Calculated properties

## Sb_6 on unpassivated Si(100) p(2×2) (buckled-dimer reconstruction), adsorbed without reacting with the surface
rev-vdW-DF2 results
remark: the same calculation in r2SCAN+rVV10 missed its lab check
energy of the heaped or upright form relative to the flat-lying form: 0.56 eV

## cobalt (Co) (P6_3/mmc, hexagonal), freestanding 1.19-nm-thick (0001)-oriented thin film, 6-atomic-layer slab, ordered N adsorption on the top side at a coverage of 9.6 × 10¹⁴ atoms/cm², conduction along [11-20] at 300 K
r2SCAN on rescaled PBEsol geometries results
remark: not checked against measurements
width-normalised Sharvin conductance GSh/W: 12.1 G₀/nm
ballistic conductance per unit area: 0.779 ×10¹⁵ S/m²
conductance per unit cross section relative to bulk in the ballistic limit: 0.734
conductivity normalised by its bulk value at the same constant τ: 0.501
ratio of majority-spin to total ballistic conductance: 49 %

## bare RuAl(110), ordered monolayer of the carboxylic acid C13H26O2 (R-COOH → RCOO* + ½ H2, R = dodecyl), 3.19 molecules per nm², 2 per cell
r2SCAN+rVV10 on rev-vdW-DF2 geometries results
remark: not checked against measurements; r2SCAN+rVV10's magnetism here may be an artefact
per-molecule reaction energy ΔEr (from the uncoated surface and gaseous reactant, ΔEr < 0 favorable): -2.25 eV
substrate workfunction (WF) before SAM deposition: 4.81 eV

## surface step AlH2(N(CH3)3)* → AlH(N(CH3)3)* + H* on the Pt(111) surface
harmonic transition-state theory on r2SCAN+rVV10//rev-vdW-DF2 results
remark: the same calculation in rev-vdW-DF2 missed its lab check on barriers; a pose with a barely broken bond is lower; the path may rise further; only an estimate, as no saddle converged
log₁₀ of the forward rate constant kf (s⁻¹) at 200 °C: 10.7
log₁₀ of the forward rate constant kf (s⁻¹) at 300 °C: 11.0
log₁₀ of the forward rate constant kf (s⁻¹) at 400 °C: 11.2
log10 of the reverse rate constant in s⁻¹ at 300 °C, per site at unit coverages: -21.3

## bare monoclinic ZrO2(001) slab, etch step *Zr + *OH + HCl(g) → *Zr-Cl + H2O(g) (HCl turning OH into H2O; once the site has reacted with 1 HCl), lateral cell size: 1.07 nm²
rev-vdW-DF2//r2SCAN+rVV10 results
remark: not checked against measurements; a higher saddle may lie on the way; a lower path may exist; includes a rearrangement after desorption; the reference surface relaxed to a lower form; the surface is metastable, as it has a lower form
effective barrier (largest energy rise from an earlier to a later state along the pathway, including desorption): 0.44 eV

## (2×1)-reconstructed Ge(100) surface with each dimer atom capped by a single H, etch step (*Ge)2(*GeH)Ge• + CH3Cl(g) → (*Ge)2(*GeH)GeCl + CH3(g) (the dangling bond taking Cl from CH3Cl), lateral cell size: 1.28 nm²
rev-vdW-DF2//r2SCAN+rVV10 results
remark: r2SCAN+rVV10 missed its lab check on barriers; semilocal DFT tends to lower or remove radicals' barriers
activation barrier relative to the adsorbed reactants: 0.46 eV
transition-state energy relative to the separated reactants: 0.22 eV
backward barrier from the surface-bound products: 0.15 eV
effective barrier (largest energy rise from an earlier to a later state along the pathway, including desorption): 0.46 eV

## (V_N + F) near the interface of GaN(0001) with overlying Al2O3, 4.1 Å deep in GaN, interface 1, Ga-face (0001) GaN/Al2O3
HSE06 hybrid DFT results
remark: one site in one model
M_tot (spin) for charge state +1: 1 μB
nearest-neighbour distance of the F atom (F–Ga), q = +1: 2.028 Å
intrinsic atomic orbital charge, F atom, q = +1: -0.43 e
maximum on-site spin moment from Hirshfeld partitioning, on Ga, charge state +1: 0.31 μB

## gaseous Co2(CO)8⁻, doublet, anion of: dicobalt octacarbonyl
ωB97X-D3(BJ) results
d(Co–Co): 3.046 Å
shortest Co–C interatomic distance: 1.782 Å

## amorphous Ga-Zn-O with Ga:Zn = 1:5, O atom (bonded to 1 Ga and 2 Zn; 2.85 Å from the defect) at interstitial H (charge -1; as H on metal; nearest metals Zn at 1.5 Å, Zn at 2.0 Å, Zn at 2.7 Å, Zn at 2.8 Å and Zn at 3.0 Å)
r2SCAN meta-GGA results
remark: such values missed their lab check; a learned potential made the glass; usually not the lowest form at this charge
oxygen-17 quadrupolar coupling C_Q: 5.22 MHz
EFG asymmetry parameter η: 0.30

## α-cristobalite SiO2(101) surface with a single-silanol density of 4.9 nm⁻², reaction O-Ni(acac)* + HCOOH → O-Ni(O2CH)* + Hacac (co-reactant's ligand exchange; following O-H* + Ni(acac)2 → O-Ni(acac)* + Hacac; the grafted Ni is bonded to one O and one OH of the surface), 1.63 nm² simulation cell
r2SCAN+rVV10 results
remark: this method missed its lab check on barriers
activation barrier relative to the adsorbed state: 1.03 eV
transition-state energy relative to the separated reactants: -0.28 eV
backward barrier from the adsorbed products: 0.15 eV
overall reaction barrier, maximum energy rise from any state to a subsequent state, including product desorption: 2.07 eV

## Mn monomer at an A step (square microfacet) on Mg(0001)
transition-state theory on PBEsol with r2SCAN+rVV10's prefactor results
remark: the same calculation in r2SCAN+rVV10 missed its lab check on barriers; the adatom is metastable, as it's lower once it enters or rearranges the surface; only a scale, as the barrier is under 3 kT
adatom jump rate per path on the terrace at 25 °C: 5.8e+11 s⁻¹
adatom jump rate per path on the terrace at 100 °C: 6.8e+11 s⁻¹
adatom jump rate per path on the terrace at 250 °C: 8.1e+11 s⁻¹
adatom jump rate per path on the terrace at 400 °C: 9e+11 s⁻¹

## O diffusion into the Ni/Si-terminated NiSi(010) surface, axes b < a < c, the most weakly bound atom of an adsorbed layer of 5.2 O atoms/nm² (3 per cell), with the others left on the surface, from its most stable site on the surface to that up to 2.15 Å deep
r2SCAN+rVV10 + harmonic transition-state theory on rescaled rev-vdW-DF2 geometries and vibrations results
remark: not checked against measurements; a lower route may have been missed
log₁₀ rate constant (s⁻¹) at 200 °C: -12.5
log₁₀ rate constant (s⁻¹) at 300 °C: -8.0
log₁₀ rate constant (s⁻¹) at 400 °C: -4.9